Simulation summary

When TaZrC2 (space group P3m1) is calculated with DFT-PBEsol, the density of states within about 0.4 eV of the Fermi energy is 0.267 states/eV per atom and the energy per atom referenced to the P-3m1 atomic arrangement is -25.54 meV/atom.

When CrMo5Zr2N8 (space group P2/m) (at p = 9 GPa) is calculated with DFT-PBEsol, the density of states within about 0.4 eV of the Fermi energy is 0.434 states/eV per atom.